Simulation summary

Compound & Symmetry & Case & Theory & Remark & Isotropic ¹⁷⁷Hf hyperfine coupling a [MHz] & Axial ¹⁷⁷Hf hyperfine coupling b (A∥ = a + 2b) [MHz] \\
\hline
monoclinic HfO2 & No. 14 & defect pair of substitutional niobium on the hafnium site and substitutional zirconium on the hafnium site (Nb_Hf–Zr_Hf), charge 0, spin 1/2, about C1 symmetry, nucleus: Hf with 7 O at 2.04 to 2.24 Å, 3.41 Å from the atom with the most spin & PBEsol on HSE06 geometries & hardly checked against measurements for such a metal; the isotropic part lacks core polarization & 23.7 & 0.51 \\